Calculations on orthorhombic ordered Zr<sub>0.5</sub>Ti<sub>0.5</sub>Si<sub>2</sub> [F222] with DFT-PBE yield a near-Fermi-level density of states (DOS, window half-width ≈ 0.4 eV) of 0.350 states/eV per atom.
Calculations on VCrP2Se8 [C2] with DFT (LDA) yield a near-Fermi-level density of states (DOS, window half-width ≈ 0.4 eV) of 0.391 states/eV per atom, a spin polarization near E<sub>F</sub> of 64.80 % and a maximum spin magnetic moment on a single atom of 2.792 μ_B.
With r2SCAN+D4, we obtain for a Te<sub>S</sub> center in cubic CuS<sub>2</sub> [Pa-3] (x_Te = 12.5%) a near-Fermi-level density of states (DOS, window half-width ≈ 0.4 eV) of 0.508 states/eV per atom.
With PBE+D3(BJ), we obtain for a Te<sub>i</sub><sup>×</sup> center in trigonal TiSnS<sub>3</sub>Te [P3m1] (supercell of 24 atoms) a near-Fermi-level density of states (DOS, window half-width ≈ 0.4 eV) of 0.368 states/eV per atom.
With DFT (r2SCAN), we obtain for a N<sub>C</sub><sup>×</sup> center in rhombohedral TiHfCN [R3m] (supercell of 28 atoms) a near-Fermi-level density of states (DOS, window half-width ≈ 0.4 eV) of 0.297 states/eV per atom.
Calculations on monoclinic HfV<sub>2</sub>TiO<sub>8</sub> [Pm] with DFT-PBE yield a near-Fermi-level density of states (DOS, window half-width ≈ 0.4 eV) of 0.185 states/eV per atom, a spin polarization near E<sub>F</sub> of 86.66 % and a maximum spin magnetic moment on a single atom of 1.152 μ_B.
With AM05, we obtain for a Ge<sub>Sn</sub> center (4-fold site) in hexagonal BaSn<sub>5</sub> [P6/mmm] (x_Ge = 20%) a near-Fermi-level density of states (DOS, window half-width ≈ 0.4 eV) of 0.469 states/eV per atom.
With DFT (r2SCAN), we obtain for a N<sub>i</sub><sup>×</sup> center in hexagonal MnTe (supercell of 36 atoms) a near-Fermi-level density of states (DOS, window half-width ≈ 0.4 eV) of 0.145 states/eV per atom, a spin polarization near E<sub>F</sub> of -2.81 %, a total magnetic moment per cell of 0.247 μ_B and a maximum spin magnetic moment on a single atom of 4.316 μ_B.
With DFT-PBEsol, we obtain for the neutral Te vacancy (next to 3 Nb) in NbWTe4 [No. 187] (calculated in a cell of 24 atoms) a near-Fermi-level density of states (DOS, window half-width ≈ 0.4 eV) of 0.266 states/eV per atom.
With DFT (r2SCAN), we obtain for PtCdGa [F-43m] a near-Fermi-level density of states (DOS, window half-width ≈ 0.4 eV) of 0.392 states/eV per atom.
With revPBE, we obtain for a V<sub>Na</sub><sup>×</sup> center in cubic ordered Na<sub>0.5</sub>Li<sub>0.5</sub>Pt<sub>2</sub> [F-43m] (supercell of 24 atoms) (remark: doubtful) a near-Fermi-level density of states (DOS, window half-width ≈ 0.4 eV) of 0.486 states/eV per atom.
With LAK, we obtain for tetragonal AlCu [P4/mmm] a near-Fermi-level density of states (DOS, window half-width ≈ 0.4 eV) of 0.277 states/eV per atom, an intraband plasma frequency ω<sub>p</sub> (isotropic average) of 7.465 eV, a free-carrier plasma energy in the ab plane of 6.929 eV, a ħω_p,c of 8.434 eV, a bulk resistivity × MFP, directional mean of 9.562 10⁻¹⁶ Ω m² and an in-plane ρλ product of 10.95 10⁻¹⁶ Ω m².
Calculations on a neutral Ir interstitial in IrNi3Si4 [Pm] (32-atom cell) with DFT-PBE yield a near-Fermi-level density of states (DOS, window half-width ≈ 0.4 eV) of 0.292 states/eV per atom.
With PBE+D3(BJ), we obtain for monoclinic ZrTe<sub>2</sub> [C2/m] a near-Fermi-level density of states (DOS, window half-width ≈ 0.4 eV) of 0.347 states/eV per atom, an intraband plasma frequency ω<sub>p</sub> (isotropic average) of 3.093 eV and a bulk resistivity × MFP, directional mean of 29.38 10⁻¹⁶ Ω m².
With optB88-vdW, we obtain for NbMoS4 [P-6m2] (under +3% of biaxial strain in the (0001) plane) (remark: doubtful) a near-Fermi-level density of states (DOS, window half-width ≈ 0.4 eV) of 0.389 states/eV per atom.
With DFT-PBE, we obtain for tetragonal HfZr<sub>2</sub>TiN<sub>4</sub> [P4/mmm] a near-Fermi-level density of states (DOS, window half-width ≈ 0.4 eV) of 0.387 states/eV per atom.
With SCAN, we obtain for orthorhombic Ti<sub>4</sub>CSe [F222] a near-Fermi-level density of states (DOS, window half-width ≈ 0.4 eV) of 0.793 states/eV per atom.
Calculations on L21 AuAgZn<sub>2</sub> with DFT-PBEsol yield a near-Fermi-level density of states (DOS, window half-width ≈ 0.4 eV) of 0.253 states/eV per atom.
Calculations on a substitutional sulfur impurity at the bromine site (site 1 of 2) in Ru2Cl3Br3 [Amm2] (x_S = 8.33%) with rVV10 (remark: doubtful: the average over energy may be far from the value at the Fermi level itself, and can even change the other way) yield a near-Fermi-level density of states (DOS, window half-width ≈ 0.4 eV) of 0.637 states/eV per atom.
With PBE+U, we obtain for rhombohedral FeCo<sub>4</sub>ZnO<sub>8</sub> [R3m] a near-Fermi-level density of states (DOS, window half-width ≈ 0.4 eV) of 0.382 states/eV per atom, a spin polarization near E<sub>F</sub> of 25.19 % and a maximum spin magnetic moment on a single atom of 4.081 μ_B.
Calculations on cubic Fe<sub>4</sub>HfMnO<sub>8</sub> [F-43m] with DFT (LDA) (remark: not the ground state) yield a near-Fermi-level density of states (DOS, window half-width ≈ 0.4 eV) of 0.844 states/eV per atom, a spin polarization near E<sub>F</sub> of -29.73 % and a maximum spin magnetic moment on a single atom of 3.787 μ_B.
Calculations on a Mo<sub>Ti</sub> center (site 1 of 2) in monoclinic HfTiSi<sub>3</sub>Ge [Cm] (substituted fraction x = 1/4) with DFT (r2SCAN) yield a near-Fermi-level density of states (DOS, window half-width ≈ 0.4 eV) of 0.350 states/eV per atom.
With DFT-PBEsol, we obtain for monoclinic Ga<sub>2</sub>Al<sub>2</sub>N<sub>3</sub>As [Pm] a near-Fermi-level density of states (DOS, window half-width ≈ 0.4 eV) of 0.065 states/eV per atom.
With DFT-PBE, we obtain for a V<sub>Ge</sub><sup>×</sup> center (next to 4 Si) in trigonal SnSi<sub>2</sub>Ge<sub>3</sub> [P3m1] (supercell of 24 atoms) a near-Fermi-level density of states (DOS, window half-width ≈ 0.4 eV) of 0.237 states/eV per atom.
Calculations on a Si<sub>Ge</sub> center in tetragonal TiRuGe [P4/nmm] (substituted fraction x = 1/8) with DFT-PBEsol yield a near-Fermi-level density of states (DOS, window half-width ≈ 0.4 eV) of 0.568 states/eV per atom.
With DFT-PBEsol, we obtain for a Fe<sub>Co</sub><sup>×</sup> center in tetragonal CoFe [P4/mmm] (32-atom simulation cell, -3.6% equibiaxial strain parallel to (001)) a near-Fermi-level density of states (DOS, window half-width ≈ 0.4 eV) of 0.808 states/eV per atom, a spin polarization near E<sub>F</sub> of -49.49 %, a total magnetic moment per cell of 70.24 μ_B and a maximum spin magnetic moment on a single atom of 2.643 μ_B.
Calculations on a Ge<sub>Si</sub> center (next to 2 Ir, 3 Ni and 1 Pt) in monoclinic IrPtNi<sub>2</sub>Si<sub>4</sub> [Pm] (x_Ge = 25%) with DFT (LDA) yield a near-Fermi-level density of states (DOS, window half-width ≈ 0.4 eV) of 0.318 states/eV per atom.
Calculations on trigonal Li<sub>5</sub>In<sub>4</sub> [P-3m1] with DFT-PBEsol yield a near-Fermi-level density of states (DOS, window half-width ≈ 0.4 eV) of 0.175 states/eV per atom.
With optB86b-vdW, we obtain for a Ga<sub>Ge</sub> center (next to 1 C) in monoclinic Ge<sub>3</sub>Si<sub>2</sub>C [Cm] (substituted fraction x = 1/18) a near-Fermi-level density of states (DOS, window half-width ≈ 0.4 eV) of 0.104 states/eV per atom.
Calculations on trigonal Zr<sub>2</sub>TaSi<sub>9</sub>C<sub>12</sub> [P31m] with DFT-PBEsol (remark: doubtful) yield a near-Fermi-level density of states (DOS, window half-width ≈ 0.4 eV) of 0.173 states/eV per atom.
Calculations on Sn3N2P2 [P21/m] with DFT-PBEsol yield a near-Fermi-level density of states (DOS, window half-width ≈ 0.4 eV) of 0.070 states/eV per atom.
With DFT-PBEsol, we obtain for orthorhombic HfAl<sub>3</sub> [Fmmm] (remark: doubtful: it relaxed to a cell whose proportions differ from the given one's by over 8%) a near-Fermi-level density of states (DOS, window half-width ≈ 0.4 eV) of 0.300 states/eV per atom.